* rhombohedral Hf₅Sn₂ in No. 166: r2SCAN (remark: the magnetic order is undecided) largest atomic moment 0.28 μB, magnetisation 0.00 T, size of the spin polarisation at Fermi level 0.00 %, lead of parallel spins over the best other order -2 meV per magnetic atom
* orthorhombic Sc₄C₂As in No. 63: PBEsol bulk modulus 122 GPa
* Cs7RbPd4I24 in Fmm2: HSEsol energy of formation -0.91 eV/atom
* triclinic Zr₁₁VO₂₄ in No. 1: HSE06 density 5.72 g/cm³, energy above competing phases 21 meV/atom
* orthorhombic Ir₃Zn₅ in No. 65: r2SCAN volume 13.7 Å³/atom
* trigonal Pb₂Bi₂Se₅ in No. 164: HSE06+D3 volume 27.5 Å³/atom
* orthorhombic KCuSc₂Se₄(001) in No. 63: r2SCAN+rVV10 surface energy 0.59 J/m2
* tetragonal MnGaAl₂ in No. 139: r2SCAN shear modulus 55 GPa, Young's modulus 136 GPa